Formula, Space group, System, Functional, "Mean width of the phonons, as a share of their frequency, at 300 K by the Boltzmann equation in HSE06, with one element's mass changed [%]", "Share of the lattice thermal conductivity that is tunnelling between modes at 300 K by the Boltzmann equation in HSE06, with one element's mass changed [%]", "Share of the heat-carrying phonons' scattering that is by four-phonon collisions at 300 K by the Boltzmann equation in HSE06, with one element's mass changed [%]", "Free path beyond which half of the heat is carried at 300 K by the Boltzmann equation in HSE06, with one element's mass changed [nm]"
HgGd2O4, "C2/m, No. 12", "temperature: 300, mass of: Hg, mass: 50.0", "Boltzmann equation in the hybrid HSE06, with Hg's mass set to 50", 2.52, 6.79, 6.3, 48.7